1. Hf4ON4 (I4/m), wavelength: 633, thickness: 10: r²SCAN reflectance difference between polarizations at 633 nm 45 points
2. ZnLi₄Si₂ (R3̄m), wavelength: 633, thickness: 10: r2SCAN+rVV10 reflectance difference between polarizations at 633 nm 1 points